Simulation summary

Formula, Symmetry, System, Method, Polar optical phonon scattering rate (lower of the electron and hole values) [per ps]
PbSe₄, "P1, triclinic", "level: amset-hse06, length: 12, thickness: 3, oxide: 0.7, gates: 2, supply: 0.6, off: -8", HSE, 70.0